{"formula": "FeNiRh2Pt", "sg": "P21/m", "xc": "HSE06", "calculated energy gap [eV]": 0.00}
{"formula": "ordered RbI0.25Cl0.75", "sg": "I4/mmm, no. 139", "xc": "r2SCAN+rVV10", "calculated smallest direct gap including spin–orbit coupling (SOC) [eV]": 4.58}
{"formula": "Sr3Zn4Sn2", "sg": "C2/m, no. 12", "xc": "r²SCAN", "second-order elastic constant C44 [GPa]": 37.2, "second-order elastic constant C55 [GPa]": 20.8, "second-order elastic constant C66 [GPa]": 35.7, "second-order elastic constant C15 [GPa]": -19.2, "second-order elastic constant C25 [GPa]": 3.4, "second-order elastic constant C35 [GPa]": -12.1}
{"formula": "La6Ru2N", "sg": "P21/c", "xc": "r²SCAN", "plasma energy [eV]": 1.83, "rms electron group velocity at EF [×10⁵ m/s]": 2.17, "λ × ρ0 [×10⁻¹⁶ Ω m²]": 34.6, "min. plasma freq. [eV]": 1.53, "highest plasma frequency ωp in any direction [eV]": 2.27, "ρ0λ along the best axis [×10⁻¹⁶ Ω m²]": 24.4}
{"formula": "BaZn2Ga6", "sg": "P4/mmm, no. 123", "xc": "r²SCAN", "colour parameter L*": 89, "a* coordinate in CIELAB color space": 0.00, "CIELAB b*": -2, "chroma C*": 2}
{"formula": "La2H2ICl3", "sg": "P3m1, no. 156", "xc": "r2SCAN shifted to the HSE06 gap + SOC", "n∞": 2.01, "ε∞": 4.04, "refractive index at 589 nm": 2.07, "long-wavelength birefringence": 0.096, "optical birefringence at 589 nm": 0.108, "Abbe number": 25}
{"formula": "V7Au", "sg": "I4/mmm, no. 139", "xc": "r²SCAN", "first-neighbor distance r(V–V) [Å]": 2.52, "V–Au nearest-neighbor distance [Å]": 2.66}
{"formula": "K2LiUBr6", "sg": "Fm-3m, no. 225", "xc": "HSE06", "calculated energy gap [eV]": 2.60}